Calculated properties

crystal	system	theory	result
gaseous Hf(NMe2)3(OSiH3)	name: tris(dimethylamido)(siloxo)hafnium	ωB97M-V//ωB97X-D3(BJ)	E(cation, optimized) − E(cation, neutral geometry) -0.80 eV
gaseous BMe2(acac)	name: (acetylacetonato)dimethylborane	ωB97M-V//ωB97X-D3(BJ)	E(cation, optimized) − E(cation, neutral geometry) -0.62 eV; anion relaxation energy (E_relaxed − E_neutral geometry) -0.27 eV